First-principles data

Formula; Case; Theory; Remark; Result
InGaZnO4 in a low-density amorphous state at 4.75 g/cm³; "O atom (of a hydroxyl; neighbours In at 2.18 Å (which has 5 O), In at 2.20 Å (6 O); H at 0.970 Å; 0.97 Å from the defect) at interstitial H (charge +1; as a hydroxyl; nearest metals In at 2.6 Å, In at 2.6 Å, Ga at 2.8 Å, Zn at 3.4 Å and In at 3.5 Å)"; r²SCAN ΔSCF; "a learned potential made the glass; without the cell's charged background, about 0.2 eV higher per unit of positive charge"; core-electron binding energy shift ΔCEBE of O 1s from the O mean in the defect-free film 1.47 eV
(101)-oriented α-cristobalite SiO2 with a single-silanol surface concentration of 4.9 × 10¹⁴ cm⁻²; "O atom (in Cl4HOSi2; bonded to H and Si; accepting an H bond from O, donating an H bond to O) of the adsorbed product of the step O-Si(SiCl3)Cl2* + H2O → O-Si(SiCl3)Cl(OH)* + HCl (earlier: Si2Cl6 binds at O-H and loses Cl as HCl; SiCl3 = trichlorosilyl), adsorbate coverage of 0.61 per nm²"; HSE06 ΔSCF on r²SCAN+rVV10 geometries; "not checked against measurements; the product may have lower forms"; O 1s binding energy shift relative to O bonded to 2 H in gas-phase H2O -1.43 eV
layer of (001)-oriented m-HfO2 with an amorphous SiO2 underlayer; "O atom (bonded to 2 Hf at 1.89 to 2.03 Å with an angle of 113°; 4.5 Å from the defect's centre; 0.3 Å into the monoclinic HfO2 from the interface) at an O vacancy with added 2 H (charge 0; 0.3 Å into the amorphous SiO2 from the interface) in a stack"; r²SCAN ΔSCF on HSE06 geometries; "atoms' shifts narrowly missed their lab check; one small model of the interface; atoms move off their sites"; O 1s CLS vs. the average BE in the defect-free m-HfO2 interior -0.61 eV
Mo(110), with half a layer of O in threefold hollows (2×1); O atom (bonded to C, and to 2 Mo of the surface) of intact adsorbed butanal, coverage 0.89 per nm²; PBEsol ΔSCF on r²SCAN+rVV10 geometries; not checked against measurements; core-level O 1s binding-energy shift (relative to O bonded to C in gaseous butanal, after adding the adsorbate-free surface's work function) -1.76 eV
amorphous In-Ga-Zn-O (In:Ga:Zn = 2:1:1); "O atom (neighbours Ga at 1.91 Å (which has 4 O), Zn at 1.96 Å (4 O), In at 2.24 Å (6 O), In at 2.33 Å (6 O); 2.3 Å from the defect) at an O vacancy (charge +2; the missing O was bonded to 1 In and 2 Ga; nearest metals In at 2.0 Å, Ga at 2.6 Å, Ga at 2.7 Å, Zn at 3.1 Å and Zn at 3.3 Å)"; LAK ΔSCF on r²SCAN geometries; "not checked against measurements; a learned potential made the glass; without the cell's charged background, about 0.2 eV higher per unit of positive charge"; core-electron binding energy shift ΔCEBE of O 1s from the O mean in the defect-free film 0.49 eV
amorphous In-Ga-Zn-O (In:Ga:Zn = 2:2:1); "O atom (of a hydroxyl; neighbours In at 2.08 Å (which has 5 O), In at 2.26 Å (6 O), In at 2.59 Å (5 O); H at 0.986 Å; 0.99 Å from the defect) at interstitial H (charge -1; as a hydroxyl; nearest metals In at 2.6 Å, In at 2.6 Å, In at 2.7 Å, Ga at 2.8 Å and In at 2.8 Å)"; r²SCAN ΔSCF; "a learned potential made the glass; it may ionize in a larger cell; metals trap two of the electrons, and in HSE06 such forms are almost never as stable as charge +1; without the cell's charged background, about 0.2 eV higher per unit of positive charge"; core-electron binding energy shift ΔCEBE of O 1s from the O mean in the defect-free film 0.97 eV
clean Cu(111); "O atom (bonded to N, and to Cu of the surface; one of 2 alike) of intact adsorbed NO2, adsorbate coverage of 1.14 per nm²"; r²SCAN ΔSCF on r²SCAN+rVV10 geometries; not checked against measurements; "O 1s BE shift from O with 2 bonded H neighbors in H2O vapor (WF of the adsorbate-free surface added) -3.48 eV; initial-state contribution to ΔCEBE(O 1s) w.r.t. O bonded to 2 H in an isolated H2O molecule, with the work function φ of the adsorbate-free slab added 1.79 eV; core-hole relaxation component of the oxygen 1s binding energy shift relative to O bonded to 2 H in an isolated H2O molecule, vacuum-aligned by adding the work function of the adsorbate-free slab -5.27 eV"
Si(100)-(2×1), with one H on each dimer atom; "O atom (in C6H15O3Si; bonded to C and Si; one of 3 alike) of the adsorbed product of the step Si-H* + Si(OEt)4 → Si-Si(OEt)3* + EtOH, coverage 0.85 per nm²"; HSE06 ΔSCF on r²SCAN+rVV10 geometries; "not checked against measurements; the product may have lower forms"; O 1s core-level shift relative to O bonded to C and Si in gas-phase TEOS -1.01 eV